When orthorhombic Ca<sub>3</sub>SeTe<sub>2</sub> [Immm] is calculated with rev-vdW-DF2 (remark: without LO-TO splitting), the highest optical phonon frequency at Γ is 200 1/cm.